Crystal, Symmetry, Case, Functional, Remark, Surface energy [J/m2]
(101) tetragonal Tl2MnCl2Br4 surface, "I4/mmm, No. 139", 22.8 Å thick film, DFT-r2SCAN, -, 0.1
Sc2SnN, P63/mmc, "(11-20) surface, 4.9 Å film", SevenNet-0 (machine-learned potential), -, 1.1
Ir2Rh, I4/mmm, "(110) surface, 9.5 Å film", DFT-PBEsol, -, 3.2
(11-20) hexagonal Ba2Zn2SiSn surface, "P-6m2, No. 187", 9.0 Å thick film, DFT-PBEsol, -, 0.7
(10-11) rhombohedral Ni3Cu2 surface, "R-3m, No. 166", 4.3 Å thick film, EAM (force field), -, 3.0
(110) tetragonal Co2Ni3 surface, "I4/mmm, No. 139", 6.9 Å thick film, HSEsol, doubtful: it includes the strain energy of another functional's geometry, 2.0
(10-10) trigonal MgRh3In2 surface, "P-3m1, No. 164", 15.5 Å thick film, DFT-PBEsol, -, 2.0
(001) tetragonal Pd2Ni surface, "I4/mmm, No. 139", 16.3 Å thick film, DFT-r2SCAN, doubtful: it includes the strain energy of another functional's geometry, 1.6
(010) monoclinic CdZnS2 surface, "Cm, No. 8", 9.8 Å thick film, r2SCAN+D4, -, 0.6
Rb2NiH4, I4/mmm, "(100) surface, 5.9 Å film", GAM, -, 0.2
(11-20) hexagonal AlB2 surface, "P6/mmm, No. 191", 4.5 Å thick film, WC, doubtful: it includes the strain energy of another functional's geometry, 2.4
(110) monoclinic Pb4SnSSe4 surface, "C2/m, No. 12", 8.1 Å thick film, DFT (LDA), doubtful: it includes the strain energy of another functional's geometry, 0.5